Q: What does r2SCAN+rVV10 give for Ag2CdGeTe4 (I-4) (at 300 K)?
A: The lattice thermal conductivity (a) is 0.85 W/(m K), the lattice thermal conductivity (b) is 0.85 W/(m K) and the lattice thermal conductivity (c) is 0.81 W/(m K).